Calculated properties

AlBaGa (11-20) surface (P-6m2), 13.3 Å thick film
functional: HSE06
computed energy band gap: 0.0 eV